Calculated properties

Task: estimate the PBEsol on HSE06 geometries result for Li on Ga's site next to S on O's site in β-Ga2O3 (C2/m) (charge -1, spin 1/2, on the Ga site with 4 O at a mean 1.84 Å and the O site with 3 Ga at a mean 1.91 Å, about Cs symmetry, nucleus: Li with 3 O at 1.82 to 1.83 Å and 1 S at 2.37 Å, part of the defect, 2.37 Å from the atom with the most spin) (remark: this charge is never the stable one).
Answer: isotropic hyperfine constant a(⁷Li) -1.97 MHz, axial component b of the ⁷Li hyperfine tensor (A∥ = A_iso + 2b) 1.23 MHz, e²qQ/h for ⁷Li -0.34 MHz and local spin population from Voronoi analysis 0.008 electrons